## NH3 adlayer on Al-terminated D0_23 ZrAl3(110), 1.47 nm² cell
optB88-vdW//rev-vdW-DF2 results
remark: not checked against measurements
coverage-averaged adsorption energy at 0.7/nm², per adsorbate, negative when stable: -0.92 eV
coverage-averaged adsorption energy at 2.7/nm², per adsorbate, negative when stable: -0.78 eV
coverage-averaged adsorption energy at 4.1/nm², per adsorbate, negative when stable: -0.70 eV
coverage-averaged adsorption energy at 5.4/nm², per adsorbate, negative when stable: -0.58 eV
coverage-averaged adsorption energy at 6.1/nm², per adsorbate, negative when stable: -0.54 eV

## rhodium (100) surface with adsorbed AlCl, 1.16 nm² cell
r²SCAN+rVV10//rev-vdW-DF2 results
remark: not checked against measurements
coverage-averaged adsorption energy at 0.9/nm², per adsorbate, negative when stable: -4.38 eV
coverage-averaged adsorption energy at 6.9/nm², per adsorbate, negative when stable: -4.53 eV
coverage-averaged adsorption energy at 8.6/nm², per adsorbate, negative when stable: -4.45 eV
coverage-averaged adsorption energy at 10.3/nm², per adsorbate, negative when stable: -4.28 eV
coverage-averaged adsorption energy at 11.2/nm², per adsorbate, negative when stable: -4.04 eV